First-principles data

## hydroxylated α-cristobalite SiO₂(101) (single silanols, 4.9 OH/nm²), band of the O-H stretch of OH bonded to Hf (the 2nd highest in wavenumber of 3 such; one mode per cell) at the reacting site before the step Hf-O-H* + GaMe3 → Hf-O-GaMe2* + CH4 (earlier: HfCl4 binds at O-H and loses Cl as HCl, then H2O replaces the grafted group's Cl with OH, releasing HCl (three times)), cell area 1.6 nm²
PBEsol results
remark: not checked against measurements; rough, from few k-points
per-cell infrared absorption intensity summed over x and y in the surface plane: 140 km/mol